Crystal & Space group & System & Functional & Near-Fermi-level density of states (DOS, window half-width ≈ 0.2 eV) [states/eV per atom] & Fermi velocity averaged over the Fermi surface [10⁵ m/s] \\
\hline
WCoCu & Imm2 & on the lattice of WCoPt & DFT-r2SCAN & 0.708 & 3.283 \\